PBEsol on HSE06 geometries run on zinc-blende GaP (F-43m), Zr on Ga's site, charge -1, spin 1, about Td symmetry, nucleus: P with 4 Ga at 2.35 to 2.36 Å, 5.98 Å from the atom with the most spin, mean of 12 alike (remark: a mean over unlike nuclei or directions; the isotropic part lacks core polarization; in a test radical the isotropic part was over 25% off the all-electron value) finished: isotropic ³¹P hyperfine coupling constant = 7.35 MHz, ³¹P anisotropic hyperfine coupling constant b (A∥ = a + 2b) = 0.75 MHz